## NaSrBi (space group P-62m, #189)
DFT (PBEsol) results
E_f: -0.76 eV per atom

## MgNi2Ga, (110) film, about 8 Å thick, with In for the outermost Ga
mBEEF results
work function φ: 4.30 eV

## ScAg2In4 (space group P4/mmm, #123), gallium incorporated on the indium sublattice, 1 in 16
HSE06 hybrid DFT results
near-Fermi-level density of states (DOS, window half-width ≈ 0.4 eV): 0.306 states/eV per atom

## Ir3Rh (space group I4/mmm, #139), (100) face, 9.5 Å film
r2SCAN meta-GGA results
work function φ: 5.51 eV

## FeAl6 (space group Cmcm, #63), cadmium incorporated on the aluminum sublattice (site 1 of 3), 1 in 24
HISS results
near-Fermi-level density of states (DOS, window half-width ≈ 0.4 eV): 0.225 states/eV per atom

## Co, thin (0001)-oriented layer, about 10 Å thick, with Ir for the outermost Co
r2SCAN meta-GGA results
near-Fermi-level density of states (DOS, window half-width ≈ 0.2 eV): 0.991 states/eV per atom
spin polarization around the Fermi energy: -44.54 %
largest local spin magnetic moment μ_spin: 1.988 Bohr magnetons

## ordered W0.75Mo0.25C, thin (100)-oriented layer, about 7 Å thick ({11-20} on the underlying hexagonal axes), with Cr for the outermost Mo
HSE06 hybrid DFT results
remark: doubtful
work function φ: 4.70 eV

## Mg5IrPd4 (space group P4/mmm, #123), (101) face, 9.3 Å film
HSE06 hybrid DFT results
remark: doubtful: it includes the strain energy of another functional's geometry
surface energy per unit area: 1.69 J/m²

## MnIr3Al2 (space group P-3m1), (10-10) surface, 3.7 Å film
r2SCAN meta-GGA results
near-Fermi-level density of states (DOS, window half-width ≈ 0.2 eV): 0.787 states/eV per atom
spin polarization around the Fermi energy: 13.14 %
largest local spin magnetic moment μ_spin: 3.802 Bohr magnetons

## La4InCl5 (space group P-1), Se substituting for Cl (site 2 of 3), 1 in 20
r2SCAN meta-GGA results
substitution energy E_sub: -0.41 eV

## TaMoSi (space group P-62m, #189), manganese incorporated on the molybdenum sublattice, 1 in 9
HSE06 hybrid DFT results
remark: doubtful: it includes the strain energy of another functional's geometry
substitution energy E_sub: 1.78 eV

## VIr2Te6 (space group C2/m, #12)
PBEsol+DMFT results
max. long-lived d moment (PM state): 2.433 Bohr magnetons
largest instantaneous d-shell magnetic moment: 2.812 Bohr magnetons

## TiCoNi4Al4 (space group Cm), (010) surface, 4.1 Å film
HSE06 hybrid DFT results
calculated E_g: 0.00 eV

## PtAl4Si (space group P4/mmm, #123), copper incorporated on the silicon sublattice, 1 in 4
DFT (PBEsol) results
near-Fermi-level density of states (DOS, window half-width ≈ 0.4 eV): 0.269 states/eV per atom

## Ca2Zn4Al3Sn (space group C222, #21)
MACE-MPA-0 (machine-learned potential) results
polycrystalline shear modulus in the Voigt-Reuss-Hill approximation: 30.45 GPa
aggregate Young's modulus Y (VRH): 76.70 GPa
max. Γ phonon freq. (computed cell): 231.8 cm^-1
excess enthalpy over a mechanical mixture of I4/mmm CaZn2Al2 and I4/mmm CaZn2Sn2: -0.859 meV/atom
ν_H: 0.259
longitudinal wave speed c_L in a polycrystal: 4.603 km s⁻¹

## C49 TiSi2, silver incorporated on the silicon sublattice (12-fold site), 1 in 20
r2SCAN-L results
near-Fermi-level density of states (DOS, window half-width ≈ 0.4 eV): 0.322 states/eV per atom

## Ba2HgSb2 (space group Cmc21, #36), neutral missing antimony atom (6-fold site), 30-atom cell, from the pure elements
DFT (PBEsol) results
remark: doubtful
energy of formation: 1.51 eV

## Nb5Ge (space group Cmmm, #65), neutral missing niobium atom (site 2 of 3), 24-atom cell
r2SCAN meta-GGA results
largest displacement magnitude among host-lattice atoms: 0.139 Å

## NbVSb4 (space group Cm, #8)
MACE-MPA-0 (machine-learned potential) results
atomic volume: 22.0 Å³/atom

## Sn3Ge3S2Te4 (space group Cm, #8), antimony incorporated on the tellurium sublattice (next to 5 Ge and 1 Sn), 25% Sb
HSE06 hybrid DFT results
calculated energy separation between the highest filled and lowest empty states: 0.000 eV

## Sc4SbTe3 (space group Cmmm)
r2SCAN meta-GGA results
a: 8.342 Å
b-axis length: 11.78 Å
unit-cell edge length c: 4.162 Å

## Sb2OS2 (space group Cmc21, #36), (110) face, 7.4 Å film
HSE06 hybrid DFT results
E_vac − E_VBM: 6.35 eV

## Pt6Ga8Ge (space group R-3, #148)
HSE06 hybrid DFT results
calculated E_g: 0.00 eV

## Ti3Mo2Co (space group P4/mmm, #123)
EAM (force field) results
lowest optical-branch frequency at the BZ center (negative for an imaginary mode): 118.1 cm^-1

## Sc3InAl2N6 (space group Pmmm, #47), mercury incorporated on the aluminum sublattice, 1 in 8
DFT (PBEsol) results
remark: doubtful
total spin moment per cell: 0.482 Bohr magnetons
largest local spin magnetic moment μ_spin: 0.071 Bohr magnetons

## ordered Sn0.5Ge0.5Se2 (space group P-42c, #112), neutral missing germanium atom, 24-atom cell, from the pure elements
HSE06 hybrid DFT results
energy of formation: 1.29 eV

## Au (space group C2/m, #12)
DFT (PBEsol) results
a: 4.965 Å
b-axis length: 2.866 Å
unit-cell edge length c: 7.362 Å
ρ_calc: 19.21 g/cm^3
avg. NN distance r_NN: 2.866 Å
conventional unit cell angle β: 102.8 degrees
measured: Au (Fm-3m): density 19.32 g/cm³ (cast)

## Mn4GaAl (space group Cmmm)
SevenNet-l3i5 (machine-learned potential) results
remark: doubtful: it relaxed to a cell whose proportions differ from the given one's by over 8%
polycrystalline shear modulus in the Voigt-Reuss-Hill approximation: 62.01 GPa
aggregate Young's modulus Y (VRH): 158.7 GPa
ν_H: 0.279
longitudinal wave speed c_L in a polycrystal: 5.312 km s⁻¹
polycrystalline shear wave velocity: 2.939 km s⁻¹
Θ_D (elastic): 423.5 K

## Cu2NiAu3Ag3In6 (space group R3, #146)
BLYP results
remark: doubtful: it includes the strain energy of another functional's geometry
excess enthalpy over a mechanical mixture of P3m1 NiAuAgIn2 and P3m1 CuAuAgIn2: -5.502 meV/atom

## RuPtNi2Al4 (space group P4mm), neutral Pt vacancy, 32-atom cell
HISS results
near-Fermi-level density of states (DOS, window half-width ≈ 0.4 eV): 0.258 states/eV per atom

## Si5C (space group P2/m, #10), neutral missing silicon atom (site 1 of 5), 24-atom cell
GFN1-xTB (tight binding) results
near-Fermi-level density of states (DOS, window half-width ≈ 0.4 eV): 0.322 states/eV per atom

## Sc2Co3Al (space group R-3m)
HSE06 hybrid DFT results
near-Fermi-level density of states (DOS, window half-width ≈ 0.4 eV): 0.654 states/eV per atom